Simulation summary

| Compound | Space group | System | Theory | Calculated bandgap energy [eV] | experiment |
|---|---|---|---|---|---|
| WMoS2Se2 | - | sheet, +0.75% biaxial strain in its plane | PBEsol | 1.43 | - |
| YGa5Al2O12 | R3 | - | vdW-DF | 3.22 | - |
| CaF2 | Fm-3m | +4.5% shear strain between [001] and [110] | HSEsol | 9.38 | unstrained CaF2 (fluorite, Fm-3m): band gap 12.2 eV (low temperature) |
| Ba$_2$LaNbO$_6$ | C2/m | -1.2% (001) biaxial strain | HSE06@PBE | 4.99 | - |